At the MS1 level, KBa2SbO (P4/mmm) shows a directionally averaged hole effective mass (harmonic mean) of 0.236 m₀.
At the vdW-DF-C09 level, ZnIn4P4S (R3m) shows a directionally averaged hole effective mass (harmonic mean) of 0.161 m₀.
At the r²SCAN+D3(BJ) level, H2As2ZrO6 (P-3) shows a directionally averaged hole effective mass (harmonic mean) of 1.185 m₀ and a max. Γ phonon freq. (computed cell) of 2332 1/cm.
At the hybrid DFT (HSE06) level, Nb4N4SO3 (P1) shows a directionally averaged hole effective mass (harmonic mean) of 1.012 m₀.
According to DFT-PBEsol, Ba3NF3 (Pm-3m) has a directionally averaged hole effective mass (harmonic mean) of 0.427 m₀, a GH of 28.05 GPa, an aggregate Young's modulus Y (VRH) of 71.69 GPa, an elastic tensor component C11 of 110.9 GPa and an elastic tensor component C12 of 25.26 GPa.
According to HISS, ordered AgHgScTe0.5S2.5 (P1) (remark: doubtful) has a directionally averaged hole effective mass (harmonic mean) of 1.030 m₀.
According to WC, ordered Cs0.25Rb0.75Br0.75I0.25 (Amm2) (remark: doubtful) has a directionally averaged hole effective mass (harmonic mean) of 1.772 m₀.
At the DFT-PBEsol level, Cs3In2I5 (C2/m) shows a directionally averaged hole effective mass (harmonic mean) of 1.764 m₀, a GH of 4.91 GPa, an aggregate Young's modulus Y (VRH) of 13.03 GPa, a Hill-averaged Poisson ratio of 0.326 and an isotropic aggregate VP of 2.094 km s⁻¹.
According to DFT (r2SCAN), HfTiN2O (I4mm) (remark: doubtful) has a directionally averaged hole effective mass (harmonic mean) of 0.553 m₀.
According to DFT-PBEsol, ordered Cd0.8Zn0.2Se0.4Te0.6 (R3m) (remark: doubtful: the gap is so narrow that the bands may be inverted) has a directionally averaged hole effective mass (harmonic mean) of 0.130 m₀.
According to TM, ZrPt2SSe5 (Cm) has a directionally averaged hole effective mass (harmonic mean) of 0.597 m₀.
According to v2-sregTM, Cd3Al2Se6 (R3) has a directionally averaged hole effective mass (harmonic mean) of 0.739 m₀.
At the DFT-PBEsol level, Ba2Ca4HfO8 (I4/mmm) (remark: doubtful) shows a directionally averaged hole effective mass (harmonic mean) of 0.759 m₀.
According to r²SCAN+rVV10, ordered Al0.5Ga0.5Sb0.75P0.25 (Cmm2) has a directionally averaged hole effective mass (harmonic mean) of 0.166 m₀ and a formation energy referenced to the P-43m phases of Ga4Sb3P and Al4Sb3P of 3.918 meV per atom.
At the DFT (r2SCAN) level, Rb2AuCl (R3m) shows a directionally averaged hole effective mass (harmonic mean) of 2.623 m₀.
At the DFT (r2SCAN) level, ordered MgS0.25Te0.75 (Pmn21) shows a directionally averaged hole effective mass (harmonic mean) of 0.825 m₀.
At the rVV10 level, MgTlI3 (P21/m) shows a directionally averaged hole effective mass (harmonic mean) of 0.531 m₀, a GH of 6.88 GPa, an aggregate Young's modulus Y (VRH) of 18.43 GPa, a max. Γ phonon freq. (computed cell) of 216.2 1/cm, a Hill-averaged Poisson ratio of 0.340 and an isotropic aggregate VP of 2.291 km s⁻¹.
According to vdW-DF3-opt2, Cs2AgRhCl6 (P-3m1) has a directionally averaged hole effective mass (harmonic mean) of 2.763 m₀, a GH of 6.09 GPa, an aggregate Young's modulus Y (VRH) of 16.09 GPa, an elastic tensor component C11 of 35.26 GPa and an elastic tensor component C12 of 11.18 GPa.
At the HLE17 level, CaMg3Bi2N6 (P1) (remark: doubtful) shows a directionally averaged hole effective mass (harmonic mean) of 3.213 m₀.
According to DFT (r2SCAN), Zn2SeTe (P3m1) has a directionally averaged hole effective mass (harmonic mean) of 0.312 m₀.
At the HSE03+SOC level, NaLu2NbO6 (R3) (remark: doubtful) shows a directionally averaged hole effective mass (harmonic mean) of 2.597 m₀.
According to DFT (r2SCAN), SrAl2S2Se2 (Cccm) has a directionally averaged hole effective mass (harmonic mean) of 0.785 m₀ and a max. Γ phonon freq. (computed cell) of 485.3 1/cm.
According to DFT (r2SCAN), ordered AlP0.6As0.2Sb0.2 (R3m) has a directionally averaged hole effective mass (harmonic mean) of 0.294 m₀.
According to DFT-PBEsol, Cs2NaNbSe4 (I-42m) has a directionally averaged hole effective mass (harmonic mean) of 1.121 m₀, a GH of 4.87 GPa, an aggregate Young's modulus Y (VRH) of 13.27 GPa, an elastic tensor component C11 of 38.75 GPa and an elastic tensor component C12 of 5.88 GPa.
At the DFT-PBEsol level, MgGaScSe2Te2 (C2) shows a directionally averaged hole effective mass (harmonic mean) of 0.841 m₀, a GH of 10.00 GPa, an aggregate Young's modulus Y (VRH) of 26.54 GPa, a Hill-averaged Poisson ratio of 0.327 and an isotropic aggregate VP of 2.973 km s⁻¹.
According to DFT (r2SCAN), ZnCd3As4O14 (C2) has a directionally averaged hole effective mass (harmonic mean) of 1.628 m₀ and a max. Γ phonon freq. (computed cell) of 944.0 1/cm.
According to rVV10, As4SeS3Cl4 (Cm) has a directionally averaged hole effective mass (harmonic mean) of 1.728 m₀ and a max. Γ phonon freq. (computed cell) of 318.9 1/cm.
According to r²SCAN+rVV10, Tl2In3Cl2Br3 (Cm) (remark: doubtful) has a directionally averaged hole effective mass (harmonic mean) of 0.363 m₀.
At the DFT (r2SCAN) level, TiSi4C5 (P3m1) shows a directionally averaged hole effective mass (harmonic mean) of 0.711 m₀.
At the DFT (r2SCAN) level, CdAu2GeS2Se2 (C2) shows a directionally averaged hole effective mass (harmonic mean) of 0.501 m₀.
At the DFT (LDA) level, K2GeMoN4 (I-4) shows a directionally averaged hole effective mass (harmonic mean) of 1.382 m₀.
According to r²SCAN+rVV10, ScAgS2 (P-421m) has a directionally averaged hole effective mass (harmonic mean) of 0.575 m₀.